{"formula": "polar orthorhombic (Pca21) Hf0.5Zr0.5O2 with Ga on 6.25% of the cation sites and compensating vacancies on 1.56% of the O sites", "case": "(111) film, +1% biaxial strain, Hf15Zr15Ga2O63 SQS cell, homogeneous polarization switching via Pbcm with O crossing the cation planes", "xc": "DFT-LDA", "remark": "the same calculation in r2SCAN+rVV10 missed its lab check; real films switch at far lower fields", "intrinsic coercive field from the path's steepest slope (forward) [MV/cm]": 16.6, "intrinsic coercive field from the path's steepest slope (backward) [MV/cm]": 17.6}